As measured, Al2O3 (R-3c) has a thermal conductivity of 30 W/(m K) (sapphire (α), 300 K). According to r2SCAN, alpha-Al2O3 in R-3c, No. 167 (at 300 K) has a lattice thermal conductivity κ_L of 36 W m⁻¹ K⁻¹, a κ_lat without phonon-isotope scattering of 36 W m⁻¹ K⁻¹, a polycrystalline lattice thermal conductivity (100 nm grain size) of 21 W m⁻¹ K⁻¹, a thermal diffusivity of the lattice of 12 mm²/s, an isochoric volumetric heat capacity of 3.08 MJ/(m³ K) and a heat-capacity-weighted relative anharmonic linewidth (% of phonon frequency) of 0.73.
According to r2SCAN+rVV10, antiperovskite BiSr3N (at 300 K) has a lattice thermal conductivity κ_L of 3.1 W m⁻¹ K⁻¹, a κ_lat without phonon-isotope scattering of 3.1 W m⁻¹ K⁻¹, a polycrystalline lattice thermal conductivity (100 nm grain size) of 2.6 W m⁻¹ K⁻¹, a thermal diffusivity of the lattice of 2.2 mm²/s, an isochoric volumetric heat capacity of 1.39 MJ/(m³ K) and a heat-capacity-weighted relative anharmonic linewidth (% of phonon frequency) of 3.0.